CdBr2, freestanding sheet, biaxial in-plane strain ε = -0.75% | PET-OMat-S (machine-learned potential) (remark: without LO-TO splitting) | highest Γ-point phonon frequency 170 1/cm
nickeline (NiAs) in P63/mmc | GGA-PBE (remark: without LO-TO splitting) | highest Γ-point phonon frequency 283 1/cm
Al6MoO12 in R-3, #148 | PET-OMat-S+D3(BJ) (machine-learned potential) (remark: without LO-TO splitting) | highest Γ-point phonon frequency 832 1/cm
CuScCl4 in P2/m, #10 | PBE+D3(BJ) (remark: without LO-TO splitting) | highest Γ-point phonon frequency 327 1/cm
AlB5P6 in Cm, #8 | SevenNet-l3i5 (machine-learned potential) (remark: without LO-TO splitting) | highest Γ-point phonon frequency 748 1/cm
MgPb2S2Se in Imm2 | MACE-MPA-0 (machine-learned potential) (remark: without LO-TO splitting) | highest Γ-point phonon frequency 231 1/cm
Ta2S5 in Pbam, #55 | SevenNet-l3i5+D3(BJ) (machine-learned potential) (remark: without LO-TO splitting) | highest Γ-point phonon frequency 450 1/cm
Sc2InBN4 in P3m1 | PET-OMAD-S (machine-learned potential) (remark: without LO-TO splitting) | highest Γ-point phonon frequency 1189 1/cm